Computed values

Pt$_5$Cu (C2/m, no. 12); PET-OMat-S (machine-learned potential); E$_f$ -0.07 eV atom⁻¹
Sc$_3$AgIn$_2$ (P-3m1, no. 164), (10-10)-oriented surface, thickness t = 4.3 Å; r2SCAN; density of electronic states g(E) within roughly 0.2 eV on either side of the Fermi level 1.079 states/eV per atom
Ir$_2$RhAl$_4$ (P2/m, no. 10); PET-MAD-S 1.6 (machine-learned potential); G$_{Hill}$ 74.55 GPa; Young's modulus E in the Hill approximation 194.8 GPa; largest normal-mode wavenumber at the simulation cell's Brillouin-zone center 392.2 1/cm; ΔH$_{mix}$ relative to Ir$_3$Al$_4$ (R-3m) and Rh$_3$Al$_4$ (R-3m) 6.175 meV/atom; Poisson's ratio (Voigt–Reuss–Hill average) 0.306; aggregate compressional wave velocity V$_P$ 5.284 km/s
BaZnSn (P63/mmc), (11-20) surface, 9.3 Å film; r2SCAN; electron affinity (EA) 2.91 eV
CrPO$_5$ (P4/n, no. 85), nanosheet, 2-layer slab; r2SCAN+rVV10; electron affinity (EA) 5.92 eV
CaCo$_2$In$_9$ (P6/mmm, no. 191), point defect Rh$_\text{Co}$, substitution level 1/6; HSE06; density of electronic states g(E) within roughly 0.4 eV on either side of the Fermi level 0.247 states/eV per atom
InSnAu$_4$Sb$_2$Bi$_4$ (Pm, no. 6); HSEsol; calculated bandgap 0.00 eV
Hf4ZrAl (P-6); LAK (remark: doubtful: it includes the strain energy of another functional's geometry); E$_f$ -0.09 eV atom⁻¹
graţianite (MnBi$_2$S$_4$), neutral point defect v$_\text{Bi}$ (6-fold site), 28-atom host supercell; r2SCAN50 (remark: not the ground state); calculated gap between the highest occupied and lowest unoccupied levels 1.567 eV; total magnetization of the cell 17 μB; max. atomic spin moment m$_s$ 4.641 μB
Ir$_3$Rh$_5$ (P4/mmm, no. 123), (110)-oriented surface, thickness t = 7.6 Å; HSE06; calculated bandgap 0.00 eV
Ti3CrAl2C2 (P3m1), neutral Ti vacancy (site 1 of 3), 32-atom cell; HSE06 (remark: doubtful); total magnetization of the cell 5.926 μB
TiNb2Mo3 (Cmm2); HSE06; calculated bandgap 0.00 eV
NaPbIrH6 (F-43m); LDA; electron effective mass 0.48 m_e
Au$_5$Ag$_5$Sn$_2$ (C2/m, no. 12), point defect Cd$_\text{Au}$ (next to 7 Ag, 3 Au and 2 Sn), substitution level 1/15; r2SCAN+SOC; density of electronic states g(E) within roughly 0.4 eV on either side of the Fermi level 0.270 states/eV per atom
InGeTe$_3$ (R-3, no. 148), nanosheet, 1L; HSE06+D3; calculated bandgap 1.61 eV
Ti4In, (010) film, about 8 Å thick ({001} on the underlying tetragonal axes), with Al for the outermost In; r2SCAN; calculated bandgap 0.00 eV